First-principles data

| crystal | case | method | remark | result |
|---|---|---|---|---|
| hydrogen-covered (000-1) face of 4H-SiC with bilayer-high surface steps | reaction SiH3(g) + H* → SiH4(g) (abstraction by a radical) at a surface Si atom at a step's edge, surface cell area 2.62 nm² | rev-vdW-DF2//r2SCAN+rVV10 | r2SCAN+rVV10 missed its lab check on barriers; a barrierless path may exist | activation barrier (from the adsorbed state) 0.09 eV; transition-state energy (relative to the separated reactants) -0.16 eV; reverse barrier (from the adsorbed products) 0.19 eV; overall barrier (largest rise from any state to a later one, desorption included) 0.21 eV |
| otherwise bare Si(001)-(2×1) | reaction CH2CH(CH3)2* → H* + CH2C(CH3)2(g) (β-hydride elimination; the group's β H atom goes to a surface Si atom that is two bonds from its site) at the two atoms of one dimer (Si-CH2CH(CH3)2 and Si-H), surface cell area 2.36 nm² | rev-vdW-DF2//r2SCAN+rVV10 | not checked against measurements; a state with two lone dangling bonds may have a lower, spin-polarized form | activation barrier 1.23 eV; reverse barrier (from the adsorbed products) 0.42 eV; overall barrier (largest rise from any state to a later one, desorption included) 1.82 eV |
| Si0.5Ge0.5(001)-2×1 with H surface coverage, in-plane lattice constant fixed to that of Si (ε = −2.0%) | reaction BH3(g) + H* → BH2* + H2(g) (exchange with a surface group; the two bonds swap partners) at a surface Si atom, surface cell area 2.36 nm² | rev-vdW-DF2//r2SCAN+rVV10 | not checked against measurements; one random arrangement of the alloy; other bonds change too | activation barrier (from an intermediate) 0.61 eV; transition-state energy (relative to the separated reactants) -0.17 eV; reverse barrier (from the adsorbed products) 0.05 eV; overall barrier (largest rise from any state to a later one, desorption included) 0.61 eV |
| amorphous SiO2 with a surface F coverage of 4.1 nm⁻² | etch step (*O)SiF3 + HF(g) + NH3(g) → *OH + NH3(g) + SiF4(g) (HF breaking the last Si-O back bond, with NH3 as the proton's relay; once the site has reacted with 1 HF), four-coordinate Si site, Si-F = 1.56/1.57/1.57 Å and Si-O = 1.61 Å in the initial state, 1.61 Å bond dissociates, 1.45 nm² periodic cell | rev-vdW-DF2//r2SCAN+rVV10 | r2SCAN+rVV10 missed its lab check on barriers; a barrierless path may exist; a higher saddle may lie on the way; a lower adsorbed state, with the proton already passed, may exist; one patch of a glass that a learned potential made; one site of one small amorphous model; the saddle covers only a later part of the step; the surface is metastable, as it has a lower form | activation barrier (from the adsorbed state) 0.09 eV; overall barrier (largest rise from any state to a later one, desorption included) 1.04 eV |
| β-Si3N4(0001) (NH2: 6.0/nm², NH: 6.0/nm²) | reaction N-H* + SiH2I2 → N-SiHI2* + H2 (first ligand exchange), 1.50 nm² surface cell | HSE06-D3(BJ)//r2SCAN+rVV10 with a CCSD(T) cluster correction | r2SCAN+rVV10 missed its lab check on barriers | activation barrier (from the adsorbed state) 1.63 eV; transition-state energy (relative to the separated reactants) 0.87 eV; reverse barrier (from the adsorbed products) 2.18 eV; overall barrier (largest rise from any state to a later one, desorption included) 1.63 eV |
| α-phase Al2O3(0001) surface after hydroxylation, with an areal density of bridging OH of 15.3 nm⁻² | reaction O-AlMe(OiPr)* → O-AlMe(OH)* + MeCH=CH2 (alkene elimination; following O-H* + AlMe2(OiPr) → O-AlMe(OiPr)* + CH4; the grafted Al is bonded to one O and one OH of the surface), surface cell area 1.37 nm² | RPBE//r2SCAN+rVV10 | not checked against measurements | activation barrier 2.18 eV; reverse barrier (from the adsorbed products) 1.78 eV |
| bare W(110) | reaction [C2H3O2]* + MoF6 → F* + [C2H3O2]MoF5* at a full inhibitor layer of acetic acid (bound by AcOH → C2H3O2* + ½ H2; 7.4 per nm²), less one molecule per cell,, 1.48 nm² cell | optB88-vdW//r2SCAN+rVV10 | not checked against measurements; from a constrained structure, not a true saddle; its electronic state is in doubt; the adsorbed precursor is ionized, so this holds only at about one per cell | activation barrier (from the adsorbed state) 3.07 eV |
| amorphous HfO2 with 6.7 OH per nm² | reaction O-H* + AlMe2(OiPr) → O-AlMe2* + iPrOH (AlMe2(OiPr) = isopropoxodimethylaluminium), 1.19 nm² cell | HSE06-D3(BJ)//r2SCAN+rVV10 | r2SCAN+rVV10 missed its lab check on barriers; includes a rearrangement of the surface; one patch of a glass that a learned potential made | activation barrier (from the adsorbed state) 0.48 eV |